Task: estimate the r2SCAN result for SnZnV4C2 (P-6m2).
Answer: electron occupation of the 3d subshell per vanadium atom 3.9, EF-referenced center of mass of the occupied V 3d partial DOS -2.44 eV, electron occupation of the 3d subshell per zinc atom 10, EF-referenced center of mass of the occupied Zn 3d partial DOS -6.93 eV, electron occupation of the 5s subshell per tin atom 1.4 and EF-referenced center of mass of the occupied Sn 5s partial DOS -8.20 eV

Q: What does r2SCAN give for BiTi2S (R-3m)?
A: The electron occupation of the 3d subshell per titanium atom is 3.1, the EF-referenced center of mass of the occupied Ti 3d partial DOS is -2.27 eV, the electron occupation of the 6s subshell per bismuth atom is 1.7, the EF-referenced center of mass of the occupied Bi 6s partial DOS is -11.34 eV, the electron occupation of the 6p subshell per bismuth atom is 3.7 and the EF-referenced center of mass of the occupied Bi 6p partial DOS is -2.93 eV.